compound; symmetry; case; theory; surface energy [J/m²]
(10-11)-oriented ZrNb₂MnFe₄ surface; R3m; -; DFT (r2SCAN); 2.49
Co20Ni3B6; Fm-3m; (111) surface; DFT (r2SCAN); 2.44
(101)-oriented TaNb₇Mn₁₆Sn₈ surface; I4mm; -; DFT (r2SCAN); 1.43
(01-13)-oriented ZrTiVMn₃ surface; P-3m1; -; DFT (r2SCAN); 2.12
(10-11)-oriented Pb₂Sb₂Te₃ surface; R-3m; -; r²SCAN+rVV10; 0.37
Ag2SeO3; P21/c; (011) surface; DFT (r2SCAN); 0.24
(021)-oriented Ni₁₂Ga₇GeAs₄ surface; Pm; spin-restricted; DFT (r2SCAN); 1.44
(10-10)-oriented NaCrTe₂ surface; P6₃mc; -; DFT (r2SCAN); 0.44